DFT results

Calculations on NiMnS2 (nickel manganese sulfide) (P6_3mc) with HSE06 yield a largest atomic magnetic moment of 4.37 μ_B, a volume magnetization μ0M of 0.55 T and an energy advantage of parallel spin alignment over the best alternative arrangement of 31 meV per magnetic atom. With r2SCAN+rVV10, we obtain for KCrOsO6 (potassium chromium osmium oxide) (Imma) (remark: the magnetic order is undecided) a largest atomic magnetic moment of 1.50 μ_B, a volume magnetization μ0M of 0.29 T, a magnitude of the spin polarisation P at the Fermi energy of 100 % and an energy advantage of parallel spin alignment over the best alternative arrangement of -0.1 meV per magnetic atom. With r2SCAN+U, we obtain for CrV2O5 (chromium vanadium oxide) (Cc) a largest atomic magnetic moment of 2.43 μ_B, a volume magnetization μ0M of 0.86 T and an energy advantage of parallel spin alignment over the best alternative arrangement of 5 meV per magnetic atom. With r2SCAN+rVV10, we obtain for CsCuCrF6 (cesium copper chromium fluoride) (Imma) a largest atomic magnetic moment of 2.36 μ_B, a volume magnetization μ0M of 0.00 T and an energy advantage of parallel spin alignment over the best alternative arrangement of -14 meV per magnetic atom. Calculations on RbV3O6 (P-1) with r2SCAN+U (remark: the magnetic order is undecided) yield a largest atomic magnetic moment of 1.38 μ_B, a volume magnetization μ0M of 0.31 T and an energy advantage of parallel spin alignment over the best alternative arrangement of 0.0 meV per magnetic atom. Calculations on UNi3B2 (P6/mmm) with r²SCAN (remark: the magnetic order is undecided) yield a largest atomic magnetic moment of 2.14 μ_B, a volume magnetization μ0M of 0.53 T, a magnitude of the spin polarisation P at the Fermi energy of 25 % and an energy advantage of parallel spin alignment over the best alternative arrangement of 21 meV per magnetic atom. Calculations on VF4 (vanadium fluoride) (Cmme) with r2SCAN+U+rVV10 yield a largest atomic magnetic moment of 0.75 μ_B, a volume magnetization μ0M of 0.00 T and an energy advantage of parallel spin alignment over the best alternative arrangement of -23 meV per magnetic atom. With r2SCAN+rVV10, we obtain for Eu2CuGaSn2 (P3m1) (remark: the magnetic order is undecided) a largest atomic magnetic moment of 6.82 μ_B, a volume magnetization μ0M of 1.11 T, a magnitude of the spin polarisation P at the Fermi energy of 60 % and an energy advantage of parallel spin alignment over the best alternative arrangement of 1.4 meV per magnetic atom. Calculations on ordered Rb0.5K0.5Fe2O4 (R3) with r²SCAN yield a largest atomic magnetic moment of 3.70 μ_B, a volume magnetization μ0M of 0.11 T, a magnitude of the spin polarisation P at the Fermi energy of 100 % and an energy advantage of parallel spin alignment over the best alternative arrangement of -256 meV per magnetic atom. With r²SCAN, we obtain for LiCo7 intermetallic (Im-3m) a largest atomic magnetic moment of 2.06 μ_B, a volume magnetization μ0M of 1.73 T, a magnitude of the spin polarisation P at the Fermi energy of 59 % and an energy advantage of parallel spin alignment over the best alternative arrangement of 186 meV per magnetic atom. Calculations on NaGeOsO6 (P312) with r²SCAN yield a largest atomic magnetic moment of 0.35 μ_B, a volume magnetization μ0M of 0.00 T and an energy advantage of parallel spin alignment over the best alternative arrangement of -19 meV per magnetic atom. Calculations on ScCrF5 (scandium chromium fluoride) (C2/c) with r2SCAN+U+rVV10 (remark: the magnetic order is undecided) yield a largest atomic magnetic moment of 3.04 μ_B, a volume magnetization μ0M of 0.47 T and an energy advantage of parallel spin alignment over the best alternative arrangement of 0.0 meV per magnetic atom. With r2SCAN+rVV10, we obtain for Li3Ni2Mn3O8 (lithium nickel manganese oxide) (C2/m) a largest atomic magnetic moment of 3.26 μ_B, a volume magnetization μ0M of 0.00 T and an energy advantage of parallel spin alignment over the best alternative arrangement of -34 meV per magnetic atom. With r2SCAN+rVV10, we obtain for MgMnTe2 (Pnnm) a largest atomic magnetic moment of 4.43 μ_B, a volume magnetization μ0M of 0.00 T and an energy advantage of parallel spin alignment over the best alternative arrangement of -54 meV per magnetic atom. With r2SCAN+U+rVV10, we obtain for LiMnCl4 (lithium manganese chloride) (Fdd2) a largest atomic magnetic moment of 3.77 μ_B, a volume magnetization μ0M of 0.37 T and an energy advantage of parallel spin alignment over the best alternative arrangement of 6 meV per magnetic atom. Calculations on Ti3Sb (Pm-3n) with r²SCAN yield a largest atomic magnetic moment of 0.59 μ_B, a volume magnetization μ0M of 0.42 T, a magnitude of the spin polarisation P at the Fermi energy of 3 % and an energy advantage of parallel spin alignment over the best alternative arrangement of 13 meV per magnetic atom. With r2SCAN+rVV10, we obtain for Fe4 Ge1 Te2 (R-3m) (remark: the magnetic order is undecided) a largest atomic magnetic moment of 3.02 μ_B, a volume magnetization μ0M of 0.00 T, a magnitude of the spin polarisation P at the Fermi energy of 0.0 % and an energy advantage of parallel spin alignment over the best alternative arrangement of -1.8 meV per magnetic atom. Calculations on Zr2CuAl3 intermetallic (R-3m) with r²SCAN yield a largest atomic magnetic moment of 0.46 μ_B, a volume magnetization μ0M of 0.17 T, a magnitude of the spin polarisation P at the Fermi energy of 19 % and an energy advantage of parallel spin alignment over the best alternative arrangement of 8 meV per magnetic atom. With PBE, we obtain for Na2MnCl6 (sodium manganese chloride) (P4_2/mnm) a largest atomic magnetic moment of 2.72 μ_B, a volume magnetization μ0M of 0.00 T and an energy advantage of parallel spin alignment over the best alternative arrangement of 0.0 meV per magnetic atom. With r²SCAN, we obtain for Na2RuTaO6 (sodium ruthenium tantalum oxide) (P2_1/m) a largest atomic magnetic moment of 1.40 μ_B, a volume magnetization μ0M of 0.00 T and an energy advantage of parallel spin alignment over the best alternative arrangement of -167 meV per magnetic atom. Calculations on CoScAlO4 (cobalt scandium aluminum oxide) (R3m) with r2SCAN+U yield a largest atomic magnetic moment of 2.47 μ_B, a volume magnetization μ0M of 0.00 T and an energy advantage of parallel spin alignment over the best alternative arrangement of -37 meV per magnetic atom. With r²SCAN, we obtain for FeNiBe4 intermetallic (P4/mmm) a largest atomic magnetic moment of 2.41 μ_B, a volume magnetization μ0M of 0.55 T, a magnitude of the spin polarisation P at the Fermi energy of 9 % and an energy advantage of parallel spin alignment over the best alternative arrangement of 19 meV per magnetic atom. Calculations on L21 GdPd2Sn with r²SCAN yield a largest atomic magnetic moment of 7.06 μ_B, a volume magnetization μ0M of 0.00 T, a magnitude of the spin polarisation P at the Fermi energy of 0.0 % and an energy advantage of parallel spin alignment over the best alternative arrangement of -5 meV per magnetic atom. Calculations on CuZr2NbSe6 (copper zirconium niobium selenide) (R-3) with r2SCAN+rVV10 yield a largest atomic magnetic moment of 0.67 μ_B, a volume magnetization μ0M of 0.00 T, a magnitude of the spin polarisation P at the Fermi energy of 0.0 % and an energy advantage of parallel spin alignment over the best alternative arrangement of -22 meV per magnetic atom. Calculations on Mn2TeO6 (P42/mnm) with r2SCAN+rVV10 yield a largest atomic magnetic moment of 3.31 μ_B, a volume magnetization μ0M of 0.00 T and an energy advantage of parallel spin alignment over the best alternative arrangement of -36 meV per magnetic atom. Measurements on FeCoNi (Fm-3m) find a saturation magnetisation of 1.316 T (polycrystal). Calculations on FeCoNi intermetallic (Imm2) with r²SCAN yield a largest atomic magnetic moment of 2.91 μ_B, a volume magnetization μ0M of 1.87 T, a magnitude of the spin polarisation P at the Fermi energy of 65 % and an energy advantage of parallel spin alignment over the best alternative arrangement of 107 meV per magnetic atom. With r²SCAN, we obtain for VSe (P63/mmc) a largest atomic magnetic moment of 2.39 μ_B, a volume magnetization μ0M of 0.00 T and an energy advantage of parallel spin alignment over the best alternative arrangement of -239.6 meV per magnetic atom. Calculations on MnCl2 (manganese chloride) (Pn-3m) with r2SCAN+U yield a largest atomic magnetic moment of 4.33 μ_B, a volume magnetization μ0M of 0.00 T and an energy advantage of parallel spin alignment over the best alternative arrangement of -44 meV per magnetic atom. Calculations on CuMnO3 (copper manganese oxide) (Imm2) with r²SCAN yield a largest atomic magnetic moment of 2.38 μ_B, a volume magnetization μ0M of 0.51 T and an energy advantage of parallel spin alignment over the best alternative arrangement of -11 meV per magnetic atom. With r²SCAN, we obtain for Eu1 H4 N2 (I4_1/amd) a largest atomic magnetic moment of 6.72 μ_B, a volume magnetization μ0M of 1.02 T, a magnitude of the spin polarisation P at the Fermi energy of 91 % and an energy advantage of parallel spin alignment over the best alternative arrangement of 6 meV per magnetic atom. With r²SCAN, we obtain for PbTcO3 (lead technetium oxide) (Fd-3m) a largest atomic magnetic moment of 1.46 μ_B, a volume magnetization μ0M of 0.42 T, a magnitude of the spin polarisation P at the Fermi energy of 96 % and an energy advantage of parallel spin alignment over the best alternative arrangement of 13 meV per magnetic atom. Calculations on BaFeCuAs2 (P21/c) with r²SCAN yield a largest atomic magnetic moment of 3.06 μ_B, a volume magnetization μ0M of 0.00 T, a magnitude of the spin polarisation P at the Fermi energy of 0.0 % and an energy advantage of parallel spin alignment over the best alternative arrangement of -277 meV per magnetic atom.